Computed values

| Formula | Symmetry | Case | Method | Remark | VBM depth below vacuum [eV] | expt. |
|---|---|---|---|---|---|---|
| GeSb2Se4 | - | Te substituting for Se (site 4 of 4) in a sheet, 1 in 16 | r2SCAN+rVV10 | doubtful | 4.75 | - |
| AlSc2N3 | I4/mmm, No. 139 | (0 0 1) surface plane, 6.5 Å thick | DFT (LDA) | - | 3.29 | - |
| Ga4PAs3 | Cm, No. 8 | (0 1 0) surface plane, 4.0 Å thick | MS2 | - | 5.52 | - |
| SiO2 | Pna21, No. 33 | (0 1 0) surface plane, 14.1 Å thick | DFT (PBEsol) | - | 8.03 | SiO2 (amorphous): ionisation energy = 9.4 eV |
| litharge (PbO) | - | 2D sheet, 3 ML | r2SCAN+rVV10 | - | 4.37 | - |
| 2H-WTe2 | P63/mmc, No. 194 | 2D sheet, 3 ML | MS2 | - | 4.74 | - |
| AuYS2 | P3m1, No. 156 | (11-20) surface plane, 11.0 Å thick | RPBE | - | 3.98 | - |
| rock-salt CaSe | Fm-3m, No. 225 | (0 0 1) surface plane, 8.8 Å thick | DFT (PBE) | - | 4.78 | - |
| 1T-HfSe2 | - | 2D sheet, 4 ML | hybrid DFT (HSE06) | - | 5.96 | - |
| Si5C2Ge3 | Cm, No. 8 | (0 1 0) surface plane, 3.5 Å thick | DFT (PBEsol) | - | 4.98 | - |
| In2SeS | R3m, No. 160 | 2D sheet, 4 ML | PBE+D3 | doubtful | 6.08 | - |
| monoclinic LaTaO4 | P21/c | (001) surface, 11.5 Å film | DFT (PBE) | - | 5.59 | - |
| LiOH | - | 2D sheet | DFT (PBE) | - | 5.12 | - |
| Sc3AlN4 | R-3m, No. 166 | (11-20) surface plane, 4.7 Å thick | DFT (PBE) | - | 3.43 | - |
| Mg2ZnCl6 | C2/m | sheet, 2 layers | HSE06@PBE | - | 8.98 | - |
| GeSiO4 | Cmmm, No. 65 | (0 1 0) surface plane, 9.2 Å thick | DFT (PBEsol) | - | 7.55 | - |